DFT results

Within PBEsol+DMFT, B substituting for C in Ti2VCN2 (I4mm) (1 in 5) is found to have a largest local d moment surviving at long times in the paramagnet of 0.865 Bohr magnetons and a largest instantaneous d-electron local moment of 1.961 Bohr magnetons.
A Pd substitutional on Ta (Pd_Ta) in θ-tantalum nitride (25% Pd doping) was studied in PBEsol+DMFT, where its largest local d moment surviving at long times in the paramagnet equals 0.022 Bohr magnetons and its largest instantaneous d-electron local moment equals 0.786 Bohr magnetons.
A Sn substitutional on Al (Sn_Al) (next to 6 Al and 6 Cr) in hafnium chromium aluminum carbide (HfCrAlC) (P-6m2, no. 187) (1 of 8 replaced) was studied in PBEsol+DMFT, where its largest local d moment surviving at long times in the paramagnet equals 1.114 Bohr magnetons and its largest instantaneous d-electron local moment equals 2.225 Bohr magnetons.
intermetallic MnFe4PdNi4 (P4mm, no. 99) was studied in PBEsol+DMFT, where its largest local d moment surviving at long times in the paramagnet equals 3.346 Bohr magnetons and its largest instantaneous d-electron local moment equals 3.544 Bohr magnetons.
Fe substituting for Cu in RhCuSe4 (P2/m) (1 in 4) was studied in PBEsol+DMFT, where its largest local d moment surviving at long times in the paramagnet equals 2.810 Bohr magnetons and its largest instantaneous d-electron local moment equals 2.962 Bohr magnetons.
Within PBEsol+DMFT, intermetallic Fe4Co2PtNi (P4/mmm, no. 123) is found to have a largest local d moment surviving at long times in the paramagnet of 2.006 Bohr magnetons and a largest instantaneous d-electron local moment of 2.481 Bohr magnetons.
strontium iridium nickel antimonide (SrIrNiSb2) (P4/nmm, no. 129) was studied in PBEsol+DMFT, where its largest local d moment surviving at long times in the paramagnet equals 0.085 Bohr magnetons, its largest instantaneous d-electron local moment equals 0.952 Bohr magnetons and its quasiparticle mass enhancement 1/Z equals 1.194.
barium copper oxide (Ba2CuO3) (Immm, no. 71) was studied in PBEsol+DMFT, where its largest local d moment surviving at long times in the paramagnet equals 0.050 Bohr magnetons and its largest instantaneous d-electron local moment equals 0.689 Bohr magnetons.
strontium ruthenium aluminum oxide (Sr2RuAlO6) (Fm-3m, no. 225) was studied in PBEsol+DMFT (remark: not the ground state), where its largest local d moment surviving at long times in the paramagnet equals 2.304 Bohr magnetons and its largest instantaneous d-electron local moment equals 2.628 Bohr magnetons.
Mg substituting for In in MnAu5In (P4/mmm) (1 in 4) was studied in PBEsol+DMFT, where its largest local d moment surviving at long times in the paramagnet equals 3.938 Bohr magnetons and its largest instantaneous d-electron local moment equals 4.008 Bohr magnetons.
The (0 1 0) facet of TiSi (titanium monosilicide) (Cmcm, no. 63) (thickness t = 4.7 Å) was studied in PBEsol+DMFT, where its largest local d moment surviving at long times in the paramagnet equals 0.179 Bohr magnetons, its largest instantaneous d-electron local moment equals 1.634 Bohr magnetons and its quasiparticle mass enhancement 1/Z equals 1.262.
Within PBEsol+DMFT, an Au substitutional on Fe (Au_Fe) (next to 8 Al and 4 Fe) in intermetallic Fe3Al4 (C2/m, no. 12) (11.1% Au doping) is found to have a largest local d moment surviving at long times in the paramagnet of 1.084 Bohr magnetons and a largest instantaneous d-electron local moment of 1.922 Bohr magnetons.